Calculated properties

SevenNet-l3i5 (machine-learned potential) gives Ca2Ir2S5O (No. 38) (remark: doubtful: the cell and its end members may not have kept one structure) an energy of mixing from CaIrO3 and CaIrS3 in the Cmcm structure of 119.3 meV/atom.